Calculated properties

Formula; Space group; System; Theory; Ionization energy [eV]
orthorhombic CsCuBr3 (cesium copper tribromide); C2221; (110) facet, Cs-terminated, with Br beneath, from the bulk band edges; r2SCAN+rVV10; 5.46
rhombohedral SbSiSe3; R-3; (10-14) facet, Se-terminated, with Se, Sb and Si beneath, from the bulk band edges; r2SCAN+rVV10; 5.08